1. monoclinic HfO2 (P21/c), (F_O + Sc_Hf) complex, charge -1, spin 1/2, on the O site with 3 Hf at a mean 2.08 Å, about C1 symmetry, nucleus: Hf with 6 O at 2.07 to 2.28 Å and 1 F at 2.19 Å, with the most spin: DFT-HSE06 (remark: hardly checked against measurements for such a metal; the orbital term is left out, and may be large; the isotropic part lacks core polarization) ¹⁷⁷Hf principal hyperfine coupling constant (smallest in magnitude) 0.19 MHz, ¹⁷⁷Hf A-tensor eigenvalue of intermediate magnitude -17.4 MHz, largest-magnitude principal value of the ¹⁷⁷Hf hyperfine tensor -25.0 MHz